formula  space group  system  method  remark  result
Mo10Si6C  #162  -  PET-OMat-S (machine-learned potential)  -  V/N 13.9 Å3/atom
Sn4Ge4SeSTe6  #2  +2.4% biaxial strain in the (001) plane  AM05  doubtful: the gap is so narrow that the bands may be crossed or inverted  calculated E_g 0.13 eV
YFeB  #129  +3% biaxial strain in the (001) plane  GGA-PBEsol  doubtful  magnetization M 0.00 Bohr magnetons per atom
Pt5Cu3  #65  -  MACE-MPA-0 (machine-learned potential)  -  bulk modulus 199 GPa